{"formula": "MgCaPH", "sg": "P6_3mc, hexagonal", "xc": "RS-DDH", "calculated direct band gap [eV]": 3.329}